Calculated properties

Formula  Symmetry  System  Method  Remark  Result
CoPt4Ni intermetallic  P4/mmm  -  HSE06  -  calculated band-gap energy 0.00 eV
PdSe2O5  C2/c  Cu-on-Pd substitution, 1/4 substitution  DSH  -  calculated maximum bandgap in the neighbourhood of the Fermi energy 4.839 eV; calculated E_gap (HOMO-LUMO) 4.839 eV; total spin magnetic moment of the cell 1 μB; largest single-site spin moment (m_max) 0.878 μB
AgSnBi  I4mm  -  LDA  -  density of states N(E) averaged over approximately EF ± 0.2 eV 0.469 states/eV per atom
CoCuSn6  R-3  (10-10) surface, 3.5 Å film  HSE06  doubtful: it includes the strain energy of another functional's geometry  E_surf 0.58 J/m2